ZnInGaO₄ (IGZO) (R3m, rhombohedral), Si in an interstitial position (Siᵢ); DFT-HSE06 (remark: this charge state isn't settled); shortest Si–O bond length, q = +2: 1.70 Å
rhombohedral LN (R3c, rhombohedral), Si in an interstitial position (Siᵢ); DFT-r2SCAN; shortest Si–O bond length, q = +2: 1.64 Å
tetragonal barium titanium oxide (P4mm, tetragonal), Si-on-Ba substitution (Si_{Ba}); DD-RSH-CAM (remark: the perfect host is probably unstable at 0 K); shortest Si–O bond length, q = +2: 1.67 Å; silicon displacement from the lattice site in the +2 charge state: 1.54 Å; shortest Si–O bond length, q = +1: 1.77 Å; silicon displacement from the lattice site in the +1 charge state: 1.27 Å; shortest Si–O bond length, q = 0: 1.78 Å; silicon displacement from the lattice site in the 0 charge state: 1.02 Å
HfZrO₄ (hafnium zirconate) (P-1, triclinic), Si in an interstitial position (Siᵢ), an ordered alloy; DD-RSH-CAM; shortest Si–O bond length, q = +4: 1.67 Å; shortest Si–O bond length, q = +2: 1.65 Å; shortest Si–O bond length, q = 0: 1.75 Å
ZrO2 (P42/nmc), Si on Zr's site; DFT-r2SCAN (remark: this charge state isn't settled); shortest Si–O bond length, q = +4: 1.67 Å; silicon displacement from the lattice site in the +4 charge state: 0.84 Å; shortest Si–O bond length, q = +3: 1.66 Å; silicon displacement from the lattice site in the +3 charge state: 0.76 Å; shortest Si–O bond length, q = 0: 1.68 Å; silicon displacement from the lattice site in the 0 charge state: 0.00 Å
rhombohedral YOF (R-3m), interstitial Si; DD-RSH-CAM (remark: this charge state isn't settled); shortest Si–O bond length, q = +2: 1.68 Å; shortest Si–O bond length, q = -2: 1.75 Å; shortest Si–O bond length, q = -3: 1.75 Å
rhombohedral lanthanum aluminum oxide, Si-on-Al substitution (Si_{Al}); DFT-HSE06; shortest Si–O bond length, q = +1: 1.81 Å; silicon displacement from the lattice site in the +1 charge state: 0.00 Å
wurtzite ZnO (P63mc), Si on O's site; DD-RSH-CAM; shortest Si–O bond length, q = +4: 1.64 Å; silicon displacement from the lattice site in the +4 charge state: 2.17 Å; shortest Si–O bond length, q = +2: 1.66 Å; silicon displacement from the lattice site in the +2 charge state: 2.58 Å